First-principles data

We ran OFR2 on TaW2MoAs4 [Amm2] and found that its E_f is -0.2 eV/atom.
When Ta₃Rh₅ [Cmmm, orthorhombic] is calculated with MACE-MPA-0 (machine-learned potential), the volume per atom is 15 Å^3/atom.
When ordered Sr₀.₅Ba₀.₅TiN₂ [P4mm, tetragonal] is calculated with DFT (PBEsol), the lowest optical-branch frequency at the BZ center (negative for an imaginary mode) is 95.18 cm^-1.
When B2 PtAl is calculated with MS2, the electronic density of states near the Fermi level (within about 0.2 eV) is 0.333 states/eV per atom and the mean Fermi speed is 9.435 10⁵ m/s.
When K₂SnHfSe₄ [P2/m, monoclinic] is calculated with SOGGA, the volume per atom is 27 Å^3/atom.
When Cd₄Mg₂Se₅Te [P3m1, trigonal] (at 0.5 GPa) is calculated with DFT (r2SCAN), the volume per atom is 29 Å^3/atom.
When ordered NaMgAs₀.₅Sb₀.₅ [P4mm, tetragonal] is calculated with PET-OMat-S (machine-learned potential), the E_f is -0.6 eV/atom.
We ran WC on CrCu₃ [Pm3̄m, cubic] and found that its electronic density of states near the Fermi level (within about 0.4 eV) is 0.494 states/eV per atom and its maximum site-projected spin moment is 3.203 μ_B.